With r2SCAN+rVV10, we obtain for O3 adsorbate on an InP(100)-(2×2) slab ending in P dimers that each hold one H atom (molecular adsorption, coverage 0.72 nm⁻²) (remark: at best metastable, as a reacted form is lower in r2SCAN+rVV10; a bond of the surface opens) a shortest bond from adsorbate O to surface In of 2.26 Å, a shortest bond from adsorbate O to surface P of 1.64 Å and a largest change in O-O bond length on adsorption of 0.314 Å.